{"formula": "one additional O atom incorporated in an amorphous Ni₆₀Nb₄₀ matrix", "case": "mean over cells", "xc": "r2SCAN on a learned potential's geometries", "remark": "an unconverged hop may be higher; a learned potential made the glass", "mean hop length along the easiest endless path [Å]": 1.5}
{"formula": "amorphous In-Zn mixed oxide with a molar In-to-Zn ratio of 2:1", "case": "In atom (bonded to 5 O at 2.11 to 2.30 Å), defect-free, quenched sample 4", "xc": "r2SCAN with semicore states", "remark": "such values missed their lab check, which had only other elements; a learned potential made the glass; the sign means little, as η is near 1", "quadrupole coupling C_Q of ¹¹⁵In [MHz]": 268}
{"formula": "SiMe3Cl adsorbed on GaAs(100)-(2×2), ending in As-S pairs", "case": "coverage 0.78 per nm², intact", "xc": "HSE06-D3//r2SCAN+rVV10", "remark": "not checked against measurements", "adsorption energy (negative if bound) [eV]": -0.76}
{"formula": "cubic iridium (Ir)", "sg": "Fm-3m", "case": "Br randomly substituted for Ir, 5.8 per 100 lattice sites, atoms at rest, averaged over directions", "xc": "r2SCAN + Kubo-Greenwood on PBEsol geometries", "residual resistivity [μΩ cm]": 28.4, "residual resistivity per defect concentration [μΩ cm per % of sites]": 4.9}
{"formula": "(101) surface of α-cristobalite SiO₂ with 4.9 Q³ silanols/nm²", "case": "band of the Hf-O stretch of OH bonded to Hf (mixed with the bend of OH bonded to Hf; the lower in wavenumber of 2 such; one mode per cell) at the reacting site before the step O-Hf(C5H5)(OH)2* + H2O → O-Hf(OH)3* + CpH (earlier: HfCp(NMe2)3 binds at O-H and loses NMe2 as HNMe2, then H2O replaces the grafted group's NMe2 with OH, releasing HNMe2 (twice)), 1.6 nm² cell", "xc": "rev-vdW-DF2", "remark": "not checked against measurements; less sure, as it couples to atoms that were held", "infrared intensity (per cell, field normal to the surface) [km/mol]": 1.0}
{"formula": "amorphous In-Ga mixed oxide with a molar In-to-Ga ratio of 1:2", "case": "O atom (of a hydroxyl; neighbours Ga at 1.92 Å (which has 4 O), Ga at 2.13 Å (5 O), In at 2.42 Å (6 O); H at 0.991 Å; 0.99 Å from the defect) at interstitial H (charge -1; as a hydroxyl; nearest metals Ga at 2.4 Å, Ga at 2.5 Å, Ga at 2.6 Å, Ga at 2.6 Å and In at 2.8 Å)", "xc": "r2SCAN", "remark": "not checked against measurements; a learned potential made the glass; metals trap two of the electrons, and in HSE06 such forms are almost never as stable as charge +1; includes a lasting rearrangement of the glass; without the cell's charged background, about 0.2 eV higher per unit of positive charge; with the core hole its sign may differ", "initial-state O 1s binding-energy shift (relative to its element's mean in the defect-free film) [eV]": -0.10, "initial-state O 1s binding-energy shift (relative to the same atom without the defect) [eV]": 0.10}
{"formula": "monoclinic ZrO2", "sg": "P21/c", "case": "C on O's site next to Ca on Zr's site, in its lowest form at each charge", "xc": "DD-r2SCAN", "remark": "not checked against measurements", "lowest principal value of the elastic dipole (positive if it expands the crystal) (charge +4, Fermi level at the valence band top) [eV]": 15.3, "middle principal value of the elastic dipole (positive if it expands the crystal) (charge +4, Fermi level at the valence band top) [eV]": 19.1, "highest principal value of the elastic dipole (positive if it expands the crystal) (charge +4, Fermi level at the valence band top) [eV]": 24.9}
{"formula": "MgO", "sg": "Fm-3m", "case": "Re on Mg's site, net spin 3 μB at charge +2 and 2 μB at charge +1", "xc": "r2SCAN", "mass-weighted displacement ΔQ between the charge states (+2/+1) [amu^½ Å]": 1.05, "largest displacement of an atom between the charge states (+2/+1) [Å]": 0.10}
{"formula": "c-silicon", "case": "substitutional Au paired with Li at an interstitial site (Au_{Si}–Liᵢ), net spin 2 μB at charge 0 and 1 μB at charge -1", "xc": "HISS", "remark": "the spin is unsure; this method missed its lab check", "transition level above valence band (0/-1) [eV]": 0.91, "transition level below conduction band (0/-1) [eV]": 0.51}
{"formula": "uncovered Cu₂O(111) substrate", "case": "recoil ejection of Cu from the surface, kick along the outward normal to the Cu atom, which has 1 Cu-O bond to the surface and lies 1.23 Å below the highest atom, 1.24 nm² cell at 0 K, one trajectory after a recoil of 4.418 eV", "xc": "r2SCAN molecular dynamics", "remark": "may be off, as the trajectory didn't conserve energy well", "kinetic energy of the Cu along the normal (at 15.23 fs) [eV]": 4.00, "kinetic energy of the Cu along the normal (at 31.24 fs) [eV]": 3.38, "kinetic energy of the Cu along the normal (at 45.57 fs) [eV]": 2.92, "kinetic energy of the Cu along the normal (at 63.57 fs) [eV]": 2.30, "kinetic energy of the Cu along the normal (at 84.57 fs) [eV]": 1.65, "kinetic energy of the Cu along the normal (at 108.57 fs) [eV]": 1.08}
{"formula": "the gas-phase abstraction Ru(MeCp)2 + H → Ru(cyclo[C(CH2)CHCHCHCH])(MeCp) + H2", "xc": "ωB97M-V//ωB97X-D3(BJ)", "remark": "this method missed its lab check on transition metals' reaction enthalpies", "reaction enthalpy at 298 K [kJ/mol]": -41.0, "Gibbs energy of reaction at 100 °C and 1 bar [kJ/mol]": -50.1, "Gibbs energy of reaction at 200 °C and 1 bar [kJ/mol]": -52.8, "Gibbs energy of reaction at 300 °C and 1 bar [kJ/mol]": -55.6, "Gibbs energy of reaction at 400 °C and 1 bar [kJ/mol]": -58.5}
{"formula": "amorphous Ga-Zn oxide (Ga:Zn = 1:2)", "case": "O atom (bonded to 1 Ga and 2 Zn at 1.83 to 1.95 Å), defect-free, quenched sample 6", "xc": "LAK on r2SCAN geometries", "remark": "such values missed their lab check; a learned potential made the glass; the sign means little, as η is near 1", "quadrupole coupling C_Q of ¹⁷O [MHz]": 4.06}